Computed values

[r²SCAN] Sc2AlN3 in P-3m1, P3m1 order with 33% unlike pairs: energy measured from that of the P-3m1 ordering with an unlike-pair fraction of 33% = 0.218 meV per atom
[SevenNet-l3i5 (machine-learned potential)] BaSr2O3 in P-3m1, P-3m1-type order, 17% pairs of dissimilar atoms: energy measured from that of the P-3m1 ordering with an unlike-pair fraction of 33% = -1.169 meV per atom
[DFT-LDA] LaIn2N3 in P-3m1, P-3m1-type order, 17% pairs of dissimilar atoms (remark: doubtful: it includes the strain energy of another functional's geometry): energy measured from that of the P-3m1 ordering with an unlike-pair fraction of 33% = 38.01 meV per atom
[PET-MAD-S 1.6+D3(BJ) (machine-learned potential)] BaCa2F6 in P-3m1, P3m1-type order, 17% pairs of dissimilar atoms: energy measured from that of the P-3m1 ordering with an unlike-pair fraction of 33% = -3.570 meV per atom
[PET-MAD-S 1.6 (machine-learned potential)] Au2In6Sn in P-3m1, P-3m1-type order, 17% pairs of dissimilar atoms: energy measured from that of the P-3m1 ordering with an unlike-pair fraction of 33% = -3.648 meV per atom